Computed values

compound & system & theory & remark & result \\
\hline
W(110) (clean surface) & reaction Hf(MeCp)2Me2 → Hf(MeCp)Me2* + MeCp* (Hf(MeCp)2Me2 = dimethylbis(methylcyclopentadienyl)hafnium) at a full inhibitor layer of aniline (bound by aniline → C6H6N* + ½ H2; 2.7 per nm²), 1.48 nm² cell, gas at 10 Pa & transition-state theory on r2SCAN+rVV10 & not checked against measurements; from a constrained structure, not a true saddle; the inhibitors move aside, over an unknown barrier; with estimated vibrations & log10 of the prefactor of the reaction from the adsorbed state in s⁻¹ (250 °C) 11.3; log10 of the rate constant of the reaction from the adsorbed state in s⁻¹ (250 °C) -42.3 \\
Ru(0001) (clean surface) & reaction [C4H11O3Si]* + HfCl4 → Cl* + [C4H11O3Si]HfCl3* at a full inhibitor layer of butyltrihydroxysilane (bound by Si(nBu)(OH)3 → SiC4H11O3* + ½ H2; 5.1 per nm²), less one molecule per cell,, 1.57 nm² cell, gas at 10 Pa & transition-state theory on r2SCAN+rVV10 & not checked against measurements; a higher saddle may lie on the way; from a constrained structure, not a true saddle; the reference layer relaxed to a lower form; the top may be a constrained point on the way into the layer; with estimated vibrations & log10 of the prefactor of the reaction from the adsorbed state in s⁻¹ (250 °C) 12.1; log10 of the rate constant of the reaction from the adsorbed state in s⁻¹ (250 °C) 6.0 \\
amorphous HfO2 with 6.7 OH per 100 Å² of surface & reaction Hf(NMe2)4 → HfC8H24N4(H)* (in which the surface's O-H bond parts, with what it took from the surface in brackets; Hf(NMe2)4 = tetrakis(dimethylamido)hafnium) at a full inhibitor layer of dichlorodimethylsilane (bound by SiMe2Cl2 + H* → SiC2H6Cl* + HCl; 3.3 per nm²), 1.19 nm² cell, gas at 10 Pa & transition-state theory on r2SCAN+rVV10 & not checked against measurements; one patch of a glass that a learned potential made; with estimated vibrations & log10 of the prefactor of the reaction from the adsorbed state in s⁻¹ (250 °C) 9.8; log10 of the rate constant of the reaction from the adsorbed state in s⁻¹ (250 °C) 2.5 \\
amorphous SiO2 with 4.1 OH per 100 Å² of surface & reaction O-H* + Mo(NMe2)4 → O-Mo(NMe2)3* + HNMe2 (Mo(NMe2)4 = tetrakis(dimethylamido)molybdenum) at a full inhibitor layer of bis(dimethylamino)dimethylsilane (bound by SiMe2(NMe2)2 + H* → SiC4H12N* + C2H7N; 2.1 per nm²), 1.45 nm² cell, gas at 10 Pa & transition-state theory on r2SCAN+rVV10 & not checked against measurements; from a constrained structure, not a true saddle; one patch of a glass that a learned potential made; the slab has a lower form; the true top may be higher; with estimated vibrations & log10 of the prefactor of the reaction from the adsorbed state in s⁻¹ (250 °C) 9.9 \\
Cu(111) (clean surface) & reaction HfCpCl3 → Hf(C5H5)Cl2* + Cl* (HfCpCl3 = trichloro(cyclopentadienyl)hafnium) at a full inhibitor layer of acetic acid (bound by AcOH → C2H3O2* + ½ H2; 6.7 per nm²), 1.48 nm² cell, gas at 10 Pa & transition-state theory on r2SCAN+rVV10 & not checked against measurements; an unconfirmed saddle; the inhibitors move aside, over an unknown barrier; with estimated vibrations & log10 of the prefactor of the reaction from the adsorbed state in s⁻¹ (250 °C) 12.7; log10 of the rate constant of the reaction from the adsorbed state in s⁻¹ (250 °C) 4.0 \\
pristine TiN(100) & reaction [C5H7O2]* + WF6 → F* + [C5H7O2]WF5* at a full inhibitor layer of acetylacetone (enol) (bound by Hacac → C5H7O2* + ½ H2; 3.4 per nm²), less one molecule per cell,, 1.78 nm² cell, gas at 10 Pa & transition-state theory on r2SCAN+rVV10 & not checked against measurements; from a constrained structure, not a true saddle; its electronic state is in doubt; the adsorbed precursor is ionized, so this holds only at about one per cell; with estimated vibrations & log10 of the prefactor of the reaction from the adsorbed state in s⁻¹ (400 °C) 10.9; log10 of the rate constant of the reaction from the adsorbed state in s⁻¹ (400 °C) 7.8 \\